DFT results

A (11-20)-oriented slab of SrPdSb (thickness: approx. 9 Å, indexing: ordered cell, substitution: P for outermost Sb) was studied in r2SCAN, where its work function equals 3.36 eV.
monoclinic Al6N2P3As (Cm, #8) was studied in PET-OMat-S+D3(BJ) (machine-learned potential), where its E_form equals -0.66 eV/atom.
monoclinic ordered MnCoSi0.75Ge0.25 (Pm, #6) was studied in r2SCAN, where its atomic volume equals 12.3 Å3/atom.
A neutral missing Mo atom (site 1 of 6) in orthorhombic ZrTaMo14 (Cmmm, #65) (supercell of 32 atoms) was studied in PBEsol, where its electronic DOS in a window of about ±0.4 eV centered on the Fermi energy equals 0.678 states/eV per atom.
A (11-20)-oriented surface of trigonal NaLiZnTe2 (P3m1, #156) (8.8 Å thin film) was studied in r2SCAN, where its calculated VBM–CBM gap equals 2.37 eV.
Co incorporated on the Pt sublattice (next to 4 Al, 4 Ni and 4 Pt) in monoclinic Pt4Ni3Al2 (C2/m, #12) (sublattice concentration 1/16) was studied in r2SCAN (remark: doubtful: the cells may be in different spin or electronic states, so their differences needn't come from the stated change), where its energy of substitution equals 0.40 eV.
A neutral Se vacancy (site 2 of 2) in WMo3S4Se2Te2 (P3m1) (36-atom cell) was studied in B1WC, where its calculated widest gap in the density of states around EF equals 0.422 eV and its calculated E_LUMO − E_HOMO equals 0.422 eV.
Rh incorporated on the Mo sublattice in 3R-MoS2 (R3m, #160) (dopant: Rh, 5%) was studied in HISS, where its calculated widest gap in the density of states around EF equals 1.171 eV, its calculated E_LUMO − E_HOMO equals 1.171 eV, its net spin magnetic moment per cell equals 3 μ_B and its maximum local spin moment equals 0.456 μ_B.
monoclinic ordered SrCuSi1.75Ge0.25 (Cm, #8) was studied in PET-MAD-S 1.6 (machine-learned potential), where its E_form equals -0.42 eV/atom.
The (10-10) surface of Ta2C (P-31m) (12.4 Å film) was studied in HSE06 (remark: doubtful: it includes the strain energy of another functional's geometry), where its γ_surf equals 3.61 J/m2.
Within r2SCAN, a (100)-oriented surface of orthorhombic YPt2Si (Pnma, #62) (3.6 Å thin film) is found to have an average distance from each atom to its closest neighbor of 2.525 angstrom, a slab thickness d between the centres of the outermost atoms of 1.933 angstrom and a shortest interatomic distance of 2.417 angstrom.
Within HSE06, monoclinic V3WRh8 (C2/m, #12) is found to have an electronic DOS in a window of about ±0.4 eV centered on the Fermi energy of 0.728 states/eV per atom.
A 2D slab of monoclinic PbGe2Br6 (C2/m, #12) (1L) was studied in r2SCAN, where its effective mass of electrons equals 0.32 mₑ.
triclinic ZnInGe (P-1, #2) was studied in HSE06 (remark: doubtful: this method may have relaxed the cell to another structure than the given one), where its electronic DOS in a window of about ±0.4 eV centered on the Fermi energy equals 0.334 states/eV per atom.
The (001) surface of V2Al3 (P4132) (10.0 Å film) was studied in r2SCAN+rVV10, where its γ_surf equals 1.98 J/m2.
The (001) surface of Hf2IrPd (Cmcm) (8.6 Å film) was studied in PBEsol, where its γ_surf equals 1.97 J/m2.
orthorhombic ordered Cd0.25Zn0.625Hg0.125S0.25Te0.75 (Amm2, #38) was studied in PBEsol, where its calculated VBM–CBM gap equals 0.59 eV.
orthorhombic RbKMgSnTe4 (I222, #23) was studied in LDA, where its effective mass of electrons equals 0.31 mₑ.
Ti2PdGe2 (P4/mbm) was studied in LDA, where its E_form equals -0.69 eV/atom.
Te incorporated on the Ag sublattice in delafossite AgAlO2 (R-3m, #166) (dopant: Te, 14.3%) was studied in r2SCAN, where its a equals 2.883 angstrom, its c lattice constant equals 18.65 angstrom, its average bond length at the dopant site (2 nearest neighbors) equals 2.163 angstrom and its atomic volume change ΔΩ/Ω0 equals 1.757 %.
Neutral Te on the Zn site (site 7 of 7) in rhombohedral Zn7S2Te5 (R3m, #160) (42-atom supercell, elemental reference states) was studied in r2SCAN, where its formation energy equals 2.27 eV.
C substituting for B in Ta2CrB2 (P4/mbm) (1 in 12) was studied in PBEsol, where its electronic DOS in a window of about ±0.4 eV centered on the Fermi energy equals 0.311 states/eV per atom.
Within r2SCAN, alpha-CuI2O6 is found to have a maximum local spin moment of 0.703 μ_B.
Within PBEsol, trigonal Rb2KTa3O9 (P3m1, #156) is found to have an effective mass of electrons of 0.43 mₑ.